Within r²SCAN, InPO4 (I41/amd) is found to have a shear modulus of 67 GPa and a modulus of elasticity of 177 GPa.

Sc2HfFe5Co (P-3m1) was studied in r²SCAN, where its shear modulus equals 80 GPa and its modulus of elasticity equals 200 GPa.

Within r2SCAN+U+rVV10, Mn23V2O50 (R-3) is found to have a shear modulus of 35 GPa and a modulus of elasticity of 86 GPa.

Within r²SCAN, Nb3Pd2Pt6Au (C2/m) is found to have a shear modulus of 86 GPa and a modulus of elasticity of 230 GPa.

Within r²SCAN, KSc4GeAs2Te2 (R-3m) is found to have a shear modulus of 29 GPa and a modulus of elasticity of 75 GPa.

BaCaLa6Cu4N8 (Amm2) was studied in r²SCAN, where its shear modulus equals 52 GPa and its modulus of elasticity equals 134 GPa.

Within r²SCAN, HgZn17PdTe18 (Pmn21) is found to have a shear modulus of 23 GPa and a modulus of elasticity of 60 GPa.

Within r²SCAN, SiPN3 (Cc) is found to have a shear modulus of 117 GPa and a modulus of elasticity of 277 GPa.

Within r2SCAN+U, infinite-layer BaFeO2 is found to have a shear modulus of 60 GPa and a modulus of elasticity of 151 GPa.

Within r²SCAN, MgZnSn2As4 (I-4) is found to have a shear modulus of 29 GPa and a modulus of elasticity of 75 GPa.

Cu21Mn3Si3O12(PO4)5 (P1) was studied in r²SCAN, where its shear modulus equals 24 GPa and its modulus of elasticity equals 64 GPa.

NiMnF8 (C2/m) was studied in r2SCAN+rVV10, where its shear modulus equals 21 GPa and its modulus of elasticity equals 53 GPa.